DFT results

HISS gives the (010) facet of lithium azide (LiN$_{3}$) in C2/m (9.9 Å thick layer) an electron affinity of 1.3 eV.